DFT results

In6Ag2Ga (P-3m1) was studied in PET-MAD-S 1.6 (machine-learned potential), where its stiffness matrix element C11 equals 53.49 GPa, its stiffness matrix element C12 equals 61.10 GPa, its stiffness matrix element C13 equals 40.04 GPa, its stiffness matrix element C33 equals 52.64 GPa and its stiffness matrix element C44 equals 7.67 GPa.
Within HSEsol, LaP2 (Fm-3m) (remark: doubtful: the cell is unstable against strain in DFT) is found to have a stiffness matrix element C11 of -40.23 GPa, a stiffness matrix element C12 of 112.1 GPa and a stiffness matrix element C44 of 24.03 GPa.
Zr3TiSe8 (P-43m) was studied in MACE-MPA-0 (machine-learned potential), where its stiffness matrix element C11 equals 122.1 GPa, its stiffness matrix element C12 equals 56.32 GPa and its stiffness matrix element C44 equals -49.72 GPa.
Within r2SCAN, LaY2O4I (P4/mmm) is found to have a stiffness matrix element C11 of 175.9 GPa, a stiffness matrix element C12 of 57.85 GPa, a stiffness matrix element C13 of 20.76 GPa, a stiffness matrix element C33 of 78.40 GPa and a stiffness matrix element C44 of -0.09 GPa.
Within PET-MAD-S 1.6 (machine-learned potential), Pd2Al (P63/mmc) (at the lattice parameters of Pd2Pb) is found to have a stiffness matrix element C11 of 32.99 GPa, a stiffness matrix element C12 of 94.70 GPa, a stiffness matrix element C13 of 36.89 GPa, a stiffness matrix element C33 of 108.0 GPa and a stiffness matrix element C44 of 6.60 GPa.
InGa2BN4 (R3m) was studied in r2SCAN (remark: doubtful: the cell is unstable against strain in DFT), where its stiffness matrix element C11 equals -1691 GPa, its stiffness matrix element C12 equals 2114 GPa, its stiffness matrix element C13 equals 103.6 GPa, its stiffness matrix element C33 equals 484.5 GPa and its stiffness matrix element C44 equals -34.07 GPa.
Within r2SCAN, Ga4AlPN6 (R3) (at the lattice parameters of Ga4AlBN6) is found to have a stiffness matrix element C11 of 363.6 GPa, a stiffness matrix element C12 of 170.4 GPa, a stiffness matrix element C13 of 192.8 GPa, a stiffness matrix element C33 of 469.2 GPa and a stiffness matrix element C44 of -67.78 GPa.
NaTaF6 (P42/mcm) was studied in PBEsol, where its stiffness matrix element C11 equals 45.97 GPa, its stiffness matrix element C12 equals 17.02 GPa, its stiffness matrix element C13 equals 14.78 GPa, its stiffness matrix element C33 equals 38.15 GPa and its stiffness matrix element C44 equals -1.34 GPa.
CClSb (I4mm) was studied in rVV10, where its stiffness matrix element C11 equals 6.13 GPa, its stiffness matrix element C12 equals 8.25 GPa, its stiffness matrix element C13 equals 2.20 GPa, its stiffness matrix element C33 equals 21.71 GPa and its stiffness matrix element C44 equals -2.46 GPa.
TaMnCu6 (P4/mmm) was studied in PBEsol (remark: doubtful: the cell is unstable against strain in DFT), where its stiffness matrix element C11 equals 159.3 GPa, its stiffness matrix element C12 equals 179.6 GPa, its stiffness matrix element C13 equals 129.2 GPa, its stiffness matrix element C33 equals 247.5 GPa and its stiffness matrix element C44 equals 92.49 GPa.
V6CrRu (P4/mmm) was studied in SevenNet-0 (machine-learned potential), where its stiffness matrix element C11 equals 172.5 GPa, its stiffness matrix element C12 equals 226.3 GPa, its stiffness matrix element C13 equals 171.3 GPa, its stiffness matrix element C33 equals 245.2 GPa and its stiffness matrix element C44 equals -43.45 GPa.
Within PET-MAD-S 1.6 (machine-learned potential), TiW2Ge2 (P4/mbm) is found to have a stiffness matrix element C11 of 107.9 GPa, a stiffness matrix element C12 of 253.4 GPa, a stiffness matrix element C13 of 150.4 GPa, a stiffness matrix element C33 of 292.5 GPa and a stiffness matrix element C44 of 119.0 GPa.
Within HSE06, Cd6InSb (I4/mmm) is found to have a stiffness matrix element C11 of 49.60 GPa, a stiffness matrix element C12 of 47.20 GPa, a stiffness matrix element C13 of 34.86 GPa, a stiffness matrix element C33 of 71.93 GPa and a stiffness matrix element C44 of -3.22 GPa.
SrLi4Ge3 (P4/mmm) was studied in SevenNet-0 (machine-learned potential) (remark: doubtful: it relaxed to a cell whose proportions differ from the given one's by over 8%), where its stiffness matrix element C11 equals 59.19 GPa, its stiffness matrix element C12 equals 7.47 GPa, its stiffness matrix element C13 equals 20.21 GPa, its stiffness matrix element C33 equals 42.49 GPa and its stiffness matrix element C44 equals -1.96 GPa.
Within PET-OMat-S (machine-learned potential), Au2InBi2 (P63/mmc) is found to have a stiffness matrix element C11 of 60.48 GPa, a stiffness matrix element C12 of 57.44 GPa, a stiffness matrix element C13 of 42.40 GPa, a stiffness matrix element C33 of 73.32 GPa and a stiffness matrix element C44 of -14.67 GPa.
Fe6CSi2 (P-62m) (FM ordering) was studied in PBEsol (remark: doubtful: the cell is unstable against strain in DFT), where its stiffness matrix element C11 equals 263.9 GPa, its stiffness matrix element C12 equals 286.5 GPa, its stiffness matrix element C13 equals 176.4 GPa, its stiffness matrix element C33 equals 249.8 GPa and its stiffness matrix element C44 equals 155.8 GPa.